| Formula | System | Functional | Result |
|---|---|---|---|
| gadolinium–silicon co-doped tetragonal ZrO2 (P42/nmc), on 6.25% and 3.12% of cation sites respectively, with 1.56% of O sites vacant as compensation | zero pressure, one Zr29Gd2SiO63 SQS | r2SCAN+rVV10 | density ρ 6.156 g cm⁻³; effective frequency of the polar phonons 250 1/cm |
| solid Al2(C5H12N2)(Me)4 | P2/c phase, molecular solid, 2 formula units in each primitive cell | rev-vdW-DF2 | mass density 1.094 g cm⁻³; unique-axis lattice constant 7.299 Å; wavenumber of the lowest-lying optical phonon at the Brillouin zone center 49 1/cm |